First-principles data

| formula | symmetry | system | functional | remark | result |
|---|---|---|---|---|---|
| IrMoTaTi | F$\bar{4}$3m | - | GGA-PBEsol | - | elastic constant C44 101.7 GPa; Poisson's ratio (Hill average) 0.294; longitudinal speed of sound in a polycrystal 5.451 km/s; transverse speed of sound in a polycrystal 2.946 km/s; elastic Debye temperature 393.6 K |
| Nb$_{2}$Si$_{3}$C$_{5}$ | I$\bar{4}$m2 | - | MACE-MPA-0 (machine-learned potential) | - | elastic constant C44 56.99 GPa; Poisson's ratio (Hill average) 0.346; longitudinal speed of sound in a polycrystal 7.631 km/s; transverse speed of sound in a polycrystal 3.703 km/s; elastic Debye temperature 542.9 K |
| ZrHf$_{5}$O$_{3}$ | R3 | - | MACE-MPA-0 (machine-learned potential) | - | elastic constant C44 74.60 GPa; Poisson's ratio (Hill average) 0.318; longitudinal speed of sound in a polycrystal 4.520 km/s; transverse speed of sound in a polycrystal 2.335 km/s; elastic Debye temperature 311.4 K |
| Au4Ag5 | I4/mmm | - | EAM (force field) | - | elastic constant C44 49.99 GPa; Poisson's ratio (Hill average) 0.377; longitudinal speed of sound in a polycrystal 3.374 km/s; transverse speed of sound in a polycrystal 1.500 km/s; elastic Debye temperature 196.5 K |
| Sn3Pb3Se5Te | P3m1 | - | MACE-MPA-0 (machine-learned potential) | - | elastic constant C44 29.41 GPa; Poisson's ratio (Hill average) 0.296; longitudinal speed of sound in a polycrystal 3.114 km/s; transverse speed of sound in a polycrystal 1.675 km/s; elastic Debye temperature 179.7 K |
| nickel disulphide (NiS$_{2}$) | P$\bar{3}$m1 | - | DFT-LDA | doubtful: it relaxed to a cell whose proportions differ from the given one's by over 8% | elastic constant C44 26.96 GPa; Poisson's ratio (Hill average) 0.289 |
| InSc$_{2}$SrGe | I4mm | - | PET-OMAD-S (machine-learned potential) | - | elastic constant C44 30.37 GPa; Poisson's ratio (Hill average) 0.290; longitudinal speed of sound in a polycrystal 4.110 km/s; transverse speed of sound in a polycrystal 2.233 km/s; elastic Debye temperature 250.9 K |
| Cd2HgSe2Te | P3m1 | - | MACE-MPA-0 (machine-learned potential) | - | elastic constant C44 11.90 GPa; Poisson's ratio (Hill average) 0.341; longitudinal speed of sound in a polycrystal 3.042 km/s; transverse speed of sound in a polycrystal 1.495 km/s; elastic Debye temperature 156.6 K |
| LaKSeTe | R3m | on the lattice of LaTlSeTe | PET-OMat-S (machine-learned potential) | - | elastic constant C44 17.46 GPa; Poisson's ratio (Hill average) 0.258; longitudinal speed of sound in a polycrystal 3.416 km/s; transverse speed of sound in a polycrystal 1.951 km/s; elastic Debye temperature 196.2 K |
| AgUP$_{2}$ | I4/mmm | - | PET-OMat-S (machine-learned potential) | - | elastic constant C44 49.79 GPa; Poisson's ratio (Hill average) 0.288; longitudinal speed of sound in a polycrystal 4.221 km/s; transverse speed of sound in a polycrystal 2.304 km/s; elastic Debye temperature 291.7 K |
| YPt2B2C | I4/mmm | - | PET-OMat-S (machine-learned potential) | - | elastic constant C44 61.38 GPa; Poisson's ratio (Hill average) 0.320; longitudinal speed of sound in a polycrystal 5.381 km/s; transverse speed of sound in a polycrystal 2.771 km/s; elastic Debye temperature 393.2 K |
| In$_{5}$AlP$_{4}$Bi$_{2}$ | P3m1 | - | SevenNet-l3i5 (machine-learned potential) | - | elastic constant C44 10.68 GPa; Poisson's ratio (Hill average) 0.354; longitudinal speed of sound in a polycrystal 3.459 km/s; transverse speed of sound in a polycrystal 1.642 km/s; elastic Debye temperature 178.2 K |